Simulation summary

1. asymmetric 21.8° grain boundary (1 -5 3)/(1 -17 5) (Σ21) in CsCl-type RhAl: r2SCAN excess volume per area, ΔV/A 0.46 Å, nearest-neighbor Al-Al distance (shortest) 2.58 Å, min. Al-Rh interatomic distance, d_min 2.36 Å, nearest-neighbor Rh-Rh distance (shortest) 2.57 Å
2. the asymmetric 24.7° tilt grain boundary about [110], (-6 6 5)/(-7 7 1) in fcc Cu: r2SCAN (remark: a lower structure may exist; may depend on the cell's size) excess volume per area, ΔV/A 0.30 Å, nearest-neighbor Cu-Cu distance (shortest) 2.34 Å